Simulation summary

r²SCAN predicts that the Mo-Co-Ir compound MoCoIr2 (Ama2, orthorhombic) has an electron occupation of the 4d subshell per molybdenum atom of 5.2, a normalized first moment of the occupied Mo 4d projected density of states about EF of -3.57 eV, an electron occupation of the 3d subshell per cobalt atom of 7.7, a normalized first moment of the occupied Co 3d projected density of states about EF of -2.52 eV, an electron occupation of the 5d subshell per iridium atom of 7.9 and a normalized first moment of the occupied Ir 5d projected density of states about EF of -4.00 eV. r²SCAN gives the Ca-Mg-Ir compound CaMgIr (Pnma, orthorhombic) an electron occupation of the 5d subshell per iridium atom of 8.9 and a normalized first moment of the occupied Ir 5d projected density of states about EF of -1.57 eV. r2SCAN+rVV10 predicts that KLiBaBr4 (potassium lithium barium bromide) (P2_1/m, monoclinic) has an electron occupation of the 3p subshell per potassium atom of 6.0, an occupied K 3p band centre relative to the VBM of -12.13 eV, an electron occupation of the 5p subshell per barium atom of 6.0, an occupied Ba 5p band centre relative to the VBM of -11.47 eV, an electron occupation of the 4p subshell per bromine atom of 5.8 and an occupied Br 4p band centre relative to the VBM of -1.28 eV. r²SCAN predicts that TlAsClF3 (P-1, triclinic) has an electron occupation of the 4p subshell per arsenic atom of 1.4, an occupied As 4p band centre relative to the VBM of -4.77 eV, an electron occupation of the 3p subshell per chlorine atom of 5.5, an occupied Cl 3p band centre relative to the VBM of -1.03 eV, an electron occupation of the 2p subshell per fluorine atom of 5.5 and an occupied F 2p band centre relative to the VBM of -4.50 eV. r2SCAN+rVV10 predicts that ordered Rb3As0.5P0.5 (P-6m2, hexagonal) has an electron occupation of the 3p subshell per phosphorus atom of 4.7 and an occupied P 3p band centre relative to the VBM of -0.39 eV. r2SCAN+rVV10 predicts that Ge3TeSe2 (P2_1/m, monoclinic) has an electron occupation of the 4s subshell per germanium atom of 1.8, an occupied Ge 4s band centre relative to the VBM of -7.45 eV, an electron occupation of the 4p subshell per germanium atom of 2.1, an electron occupation of the 5s subshell per tellurium atom of 1.8, an occupied Te 5s band centre relative to the VBM of -11.51 eV and an electron occupation of the 5p subshell per tellurium atom of 4.1. r²SCAN predicts that Ca4Pt (Pm-3m) has an electron occupation of the 5d subshell per platinum atom of 9.6 and a normalized first moment of the occupied Pt 5d projected density of states about EF of -3.20 eV. r²SCAN predicts that Mn23B3C3 (R3m, rhombohedral) has an electron occupation of the 3d subshell per manganese atom of 5.7, a normalized first moment of the occupied Mn 3d projected density of states about EF of -2.85 eV, an electron occupation of the 2p subshell per boron atom of 2.9, a normalized first moment of the occupied B 2p projected density of states about EF of -4.08 eV, an electron occupation of the 2p subshell per carbon atom of 3.6 and a normalized first moment of the occupied C 2p projected density of states about EF of -5.14 eV. r²SCAN predicts that the Zr-Pt-Au compound Zr4PtAu3 (Cm, monoclinic) has an electron occupation of the 4d subshell per zirconium atom of 3.0, a normalized first moment of the occupied Zr 4d projected density of states about EF of -2.43 eV, an electron occupation of the 5d subshell per platinum atom of 8.8, a normalized first moment of the occupied Pt 5d projected density of states about EF of -4.05 eV, an electron occupation of the 5d subshell per gold atom of 9.4 and a normalized first moment of the occupied Au 5d projected density of states about EF of -5.66 eV. r²SCAN predicts that Zr2RhAs (zirconium rhodium arsenide) (P2_1/m, monoclinic) has an electron occupation of the 4d subshell per zirconium atom of 3.0, a normalized first moment of the occupied Zr 4d projected density of states about EF of -2.31 eV, an electron occupation of the 4d subshell per rhodium atom of 8.2, a normalized first moment of the occupied Rh 4d projected density of states about EF of -3.05 eV, an electron occupation of the 4s subshell per arsenic atom of 1.5 and a normalized first moment of the occupied As 4s projected density of states about EF of -11.95 eV. r2SCAN+rVV10 gives CaCuScTe3 (calcium copper scandium telluride) (C2/m, monoclinic) an electron occupation of the 3d subshell per copper atom of 9.8, an occupied Cu 3d band centre relative to the VBM of -2.30 eV, an electron occupation of the 3d subshell per scandium atom of 1.7, an occupied Sc 3d band centre relative to the VBM of -2.68 eV, an electron occupation of the 5s subshell per tellurium atom of 1.8 and an occupied Te 5s band centre relative to the VBM of -11.30 eV. r2SCAN+rVV10 gives bismuth monosulfide (BiS) (Cm, monoclinic) an electron occupation of the 6s subshell per bismuth atom of 1.9, a normalized first moment of the occupied Bi 6s projected density of states about EF of -10.85 eV, an electron occupation of the 6p subshell per bismuth atom of 2.5, an electron occupation of the 3p subshell per sulfur atom of 4.7 and a normalized first moment of the occupied S 3p projected density of states about EF of -3.24 eV.